Simulation summary

* H-saturated 4H-SiC(0001) in which each topmost Si carries one H, recoil ejection of SiH from the surface, kick 50° from the outward normal at a random open azimuth to the group SiH as a whole, which has 3 Si-C bonds to the surface and whose Si lies 1.49 Å below the highest atom, 0.98 nm² cell at 0 K: DFT (r2SCAN) mean silicon-carbon bond length to the surface before the kick 1.88 angstrom, Si-H bond distance internal to the group, pre-kick 1.49 angstrom, group Bader charge q_Bader before recoil 2.05 e